| Compound | Space group | System | Method | Remark | Result |
|---|---|---|---|---|---|
| bare MgO(100) | - | ordered monolayer of the thiol C18H38S (R-SH → RS* + H*, R = octadecyl, H* on a surface anion), 3.25 molecules per nm², 2 per cell | BEEF-vdW on rev-vdW-DF2 geometries | not checked against measurements; protons moved, so the layer isn't quite the equation's product | ΔE_rxn per molecule (vs uncoated surface + gas, negative if favourable) -1.43 eV |
| reaction SiCl4* → SiCl3* + Cl* on Si-terminated IrSi(011) (axes b < a < c) precovered with 7.6 Cl per nm² | - | 1.57 nm² cell | RPBE//rev-vdW-DF2 | the barrier may be too high, as the path starts above the reactants' lowest state; the layer rearranges into a higher form than its reference, and a lower one may exist | E_TS − E(gas-phase reactant) 4.13 eV; change in transition-state energy from the clean surface, with both energies relative to the gas 2.74 eV |
| RuAl | Pm-3m | anti-site disordering, long-range order parameter 0.51, where 1 is ordered and 0 random, begun with parallel moments | PBEsol | relaxed without spin | shortest Al–Al distance 2.50 Å; closest Al···Ru contact 2.40 Å; shortest Ru–Ru distance 2.40 Å |
| monoclinic ZrO2 | P21/c | N_O-Y_Zr complex, charge -1, spin 1/2, on the O site with 4 Zr at a mean 2.21 Å, about C1 symmetry, nucleus: O with 3 Zr at 2.14 to 2.21 Å and 1 Y at 2.25 Å, 2.75 Å from the atom with the most spin | PBEsol on HSE06 geometries | this charge is never the stable one | isotropic part of the ¹⁷O hyperfine tensor -5.02 MHz; ¹⁷O anisotropic hfi parameter (A∥ − a)/2 -5.09 MHz; ¹⁷O quadrupolar coupling constant C_Q 1.29 MHz; integrated spin magnetization in the atom's Voronoi volume 0.030 electrons |
| cubic zinc-blende AlN with 4.17% of the cations substituted by Ca and 4.17% by Sn | - | stress-free, one quasi-random Al44Ca2Sn2N48 cell | r²SCAN+rVV10 | not checked against measurements | energy above the wurtzite phase 61.0 meV per formula unit |
| a free-standing (101) film of 6 cation layers cut from rutile (P42/mnm) GeO2 | - | 2×1 cell, with 2 × (O added as a peroxide) on each face per 46 Å² cell | r²SCAN+rVV10 | not checked against measurements | γ_surf (mean of both faces, relative to the crystal and free O2 at 0 K) 2.40 J m⁻²; 0 K formation energy E_f relative to bulk rutile (P42/mnm) and O2(g) 578.0 meV per cation; reaction energy per O added to the bare film as a peroxide from O2 (negative if favourable) 0.484 eV; size of the vacuum-level shift from one face to the other 0.00 eV; IE shift vs. bare film (from bulk E_v, avg. of both faces) 1.33 eV |
| W(110)-(2×1) with 0.5 ML of O in threefold hollow sites | - | O atom (in OH; bonded to H, and to 3 W of the surface) of the adsorbed product of the step H2O → OH* + H* (H2O dissociates at a bond to H), coverage 0.88 per nm² | PBEsol ΔSCF on r²SCAN+rVV10 geometries | its lab check passed, but had no case like this; the product may have lower forms | BE(O 1s) relative to the Fermi edge with single-line experimental calibration 532.56 eV |
| ZrF4 + TiCl4 → ZrClF3 + TiCl3F (gas-phase ligand exchange) | - | - | r²SCAN-D4//ωB97X-D3(BJ) | not checked against measurements | enthalpy change from reactants to products at 298 K -2.8 kJ mol⁻¹ |